r²SCAN+SOC + Boltzmann transport with a constant mean free path gives Mg₅Hg₃ (space group P6₃/mcm, hexagonal) (r2SCAN structure) (remark: the same calculation in r2SCAN missed its lab check) an ordinary weak-field Hall coefficient at 295 K (negative if electron-like) (field along a) of 6.58 ×10⁻¹⁰ m³/C, an ordinary weak-field Hall coefficient at 295 K (negative if electron-like) (field along c) of 6.69 ×10⁻¹⁰ m³/C and an ordinary weak-field Hall coefficient at 295 K (negative if electron-like) (averaged over directions) of 6.62 ×10⁻¹⁰ m³/C.

r²SCAN + Boltzmann transport with a constant relaxation time predicts that SrCd2Ga2 (space group I4/mmm) (r2SCAN structure) (remark: this method missed its lab check on Hall coefficients for a constant mean free path) has an ordinary weak-field Hall coefficient at 295 K (negative if electron-like) (field along a) of 1.10 ×10⁻¹⁰ m³/C, an ordinary weak-field Hall coefficient at 295 K (negative if electron-like) (field along c) of 0.014 ×10⁻¹⁰ m³/C and an ordinary weak-field Hall coefficient at 295 K (negative if electron-like) (averaged over directions) of 0.741 ×10⁻¹⁰ m³/C.

r²SCAN+SOC + Boltzmann transport with a constant mean free path predicts that PdAsSe (space group P2₁3, cubic) (r2SCAN structure) (remark: the same calculation in r2SCAN missed its lab check; the mean Hall coefficient's sign depends on the scattering that is assumed) has an ordinary weak-field Hall coefficient at 295 K (negative if electron-like) of 2.19 ×10⁻¹⁰ m³/C.

LAK + Boltzmann transport with a constant relaxation time predicts that Pt₅AgP (space group P4/mmm, tetragonal) (r2SCAN structure) (remark: the same calculation in r2SCAN missed its lab check on Hall coefficients for a constant mean free path; the lattice has imaginary phonons at 295 K in one or more functionals; the mean Hall coefficient's sign depends on the scattering that is assumed) has an ordinary weak-field Hall coefficient at 295 K (negative if electron-like) (field along a) of -0.991 ×10⁻¹⁰ m³/C, an ordinary weak-field Hall coefficient at 295 K (negative if electron-like) (field along c) of -1.12 ×10⁻¹⁰ m³/C and an ordinary weak-field Hall coefficient at 295 K (negative if electron-like) (averaged over directions) of -1.03 ×10⁻¹⁰ m³/C.

PBEsol + Boltzmann transport with a constant relaxation time gives Y3Os (space group Pnma) (r2SCAN structure, axes c < a < b) (remark: the same calculation in r2SCAN missed its lab check on Hall coefficients for a constant mean free path) an ordinary weak-field Hall coefficient at 295 K (negative if electron-like) (field along a) of -5.43 ×10⁻¹⁰ m³/C, an ordinary weak-field Hall coefficient at 295 K (negative if electron-like) (field along b) of -9.35 ×10⁻¹⁰ m³/C, an ordinary weak-field Hall coefficient at 295 K (negative if electron-like) (field along c) of -2.11 ×10⁻¹⁰ m³/C and an ordinary weak-field Hall coefficient at 295 K (negative if electron-like) (averaged over directions) of -5.63 ×10⁻¹⁰ m³/C.

r²SCAN + Boltzmann transport with a constant mean free path predicts that NiH (space group Fm3̄m, cubic) (r2SCAN structure) (remark: this method missed its lab check) has an ordinary weak-field Hall coefficient at 295 K (negative if electron-like) of -0.233 ×10⁻¹⁰ m³/C.

HSE06 + Boltzmann transport with a constant mean free path gives W₅Si₃ (space group I4/mcm, tetragonal) (r2SCAN structure) (remark: the same calculation in r2SCAN missed its lab check; a component's sign depends on the scattering that is assumed) an ordinary weak-field Hall coefficient at 295 K (negative if electron-like) (field along a) of -4.63 ×10⁻¹⁰ m³/C, an ordinary weak-field Hall coefficient at 295 K (negative if electron-like) (field along c) of -0.231 ×10⁻¹⁰ m³/C and an ordinary weak-field Hall coefficient at 295 K (negative if electron-like) (averaged over directions) of -3.16 ×10⁻¹⁰ m³/C.

HSE06 + Boltzmann transport with a constant relaxation time gives La₂Al₂I (space group P6₃/mmc, hexagonal) (r2SCAN structure) (remark: the same calculation in r2SCAN missed its lab check on Hall coefficients for a constant mean free path; without dispersion, so weakly bound layers or chains may lie too far apart; the mean Hall coefficient's sign depends on the scattering that is assumed; so anisotropic that a polycrystal's value can lie far from the mean) an ordinary weak-field Hall coefficient at 295 K (negative if electron-like) (field along a) of 1.20 ×10⁻¹⁰ m³/C, an ordinary weak-field Hall coefficient at 295 K (negative if electron-like) (field along c) of -2.86 ×10⁻¹⁰ m³/C and an ordinary weak-field Hall coefficient at 295 K (negative if electron-like) (averaged over directions) of -0.150 ×10⁻¹⁰ m³/C.

PBEsol + Boltzmann transport with a constant mean free path predicts that CaPdPb (space group P6̄2m, hexagonal) (r2SCAN structure) (remark: the same calculation in r2SCAN missed its lab check) has an ordinary weak-field Hall coefficient at 295 K (negative if electron-like) (field along a) of 2.30 ×10⁻¹⁰ m³/C, an ordinary weak-field Hall coefficient at 295 K (negative if electron-like) (field along c) of 6.51 ×10⁻¹⁰ m³/C and an ordinary weak-field Hall coefficient at 295 K (negative if electron-like) (averaged over directions) of 3.70 ×10⁻¹⁰ m³/C.

r²SCAN+SOC + Boltzmann transport with a constant relaxation time gives TiOsSi (space group Ima2) (r2SCAN structure, axes c < a < b) (remark: the same calculation in r2SCAN missed its lab check on Hall coefficients for a constant mean free path; a component's sign depends on the scattering that is assumed; so anisotropic that a polycrystal's value can lie far from the mean) an ordinary weak-field Hall coefficient at 295 K (negative if electron-like) (field along a) of -4.92 ×10⁻¹⁰ m³/C, an ordinary weak-field Hall coefficient at 295 K (negative if electron-like) (field along b) of 3.85 ×10⁻¹⁰ m³/C, an ordinary weak-field Hall coefficient at 295 K (negative if electron-like) (field along c) of -2.84 ×10⁻¹⁰ m³/C and an ordinary weak-field Hall coefficient at 295 K (negative if electron-like) (averaged over directions) of -1.30 ×10⁻¹⁰ m³/C.

PBEsol + Boltzmann transport with a constant relaxation time predicts that L12 NbRh₃ (r2SCAN structure) (remark: the same calculation in r2SCAN missed its lab check on Hall coefficients for a constant mean free path) has an ordinary weak-field Hall coefficient at 295 K (negative if electron-like) of 2.61 ×10⁻¹⁰ m³/C.

PBEsol + Boltzmann transport with a constant relaxation time predicts that YCuPb (space group P63mc) (r2SCAN structure) (remark: the same calculation in r2SCAN missed its lab check on Hall coefficients for a constant mean free path; the mean Hall coefficient's sign depends on the scattering that is assumed; so anisotropic that a polycrystal's value can lie far from the mean) has an ordinary weak-field Hall coefficient at 295 K (negative if electron-like) (field along a) of 23.7 ×10⁻¹⁰ m³/C, an ordinary weak-field Hall coefficient at 295 K (negative if electron-like) (field along c) of 48.6 ×10⁻¹⁰ m³/C and an ordinary weak-field Hall coefficient at 295 K (negative if electron-like) (averaged over directions) of 32.0 ×10⁻¹⁰ m³/C.

PBEsol + Boltzmann transport with a constant mean free path predicts that delta-Ni₂Al₃ (space group P3̄m1, trigonal) (r2SCAN structure) (remark: the same calculation in r2SCAN missed its lab check) has an ordinary weak-field Hall coefficient at 295 K (negative if electron-like) (field along a) of 1.71 ×10⁻¹⁰ m³/C, an ordinary weak-field Hall coefficient at 295 K (negative if electron-like) (field along c) of 3.10 ×10⁻¹⁰ m³/C and an ordinary weak-field Hall coefficient at 295 K (negative if electron-like) (averaged over directions) of 2.17 ×10⁻¹⁰ m³/C.

r²SCAN+SOC + Boltzmann transport with a constant relaxation time predicts that Hf₅CuSb₃ (space group P6₃/mcm, hexagonal) (r2SCAN structure) (remark: the same calculation in r2SCAN missed its lab check on Hall coefficients for a constant mean free path; so anisotropic that a polycrystal's value can lie far from the mean) has an ordinary weak-field Hall coefficient at 295 K (negative if electron-like) (field along a) of 5.07 ×10⁻¹⁰ m³/C, an ordinary weak-field Hall coefficient at 295 K (negative if electron-like) (field along c) of -17.8 ×10⁻¹⁰ m³/C and an ordinary weak-field Hall coefficient at 295 K (negative if electron-like) (averaged over directions) of -2.57 ×10⁻¹⁰ m³/C.

HSE06 + Boltzmann transport with a constant relaxation time predicts that NiBe (space group Pm3̄m, cubic) (r2SCAN structure) (remark: the same calculation in r2SCAN missed its lab check on Hall coefficients for a constant mean free path; the lattice has imaginary phonons at 295 K in one or more functionals; the mean Hall coefficient's sign depends on the scattering that is assumed) has an ordinary weak-field Hall coefficient at 295 K (negative if electron-like) of 0.688 ×10⁻¹⁰ m³/C.

PBEsol + Boltzmann transport with a constant relaxation time gives alpha-V₃S (r2SCAN structure) (remark: the same calculation in r2SCAN missed its lab check on Hall coefficients for a constant mean free path) an ordinary weak-field Hall coefficient at 295 K (negative if electron-like) (field along a) of -0.717 ×10⁻¹⁰ m³/C, an ordinary weak-field Hall coefficient at 295 K (negative if electron-like) (field along c) of -10.1 ×10⁻¹⁰ m³/C and an ordinary weak-field Hall coefficient at 295 K (negative if electron-like) (averaged over directions) of -3.83 ×10⁻¹⁰ m³/C.